Computed values

Ru(0001) (clean surface), surface Ru atom (bonded to 9 Ru, and to N of the adsorbate; 0.1 Å above the adsorbate-free surface's top heavy atom) beside intact adsorbed NH3, coverage 0.99 × 10¹⁴ cm⁻² by r2SCAN+rVV10 => lower end of the Ru–Ru bond-length range 2.62 Å, max. Ru-Ru bond distance 2.73 Å, surface–adsorbate Ru–N bond length 2.20 Å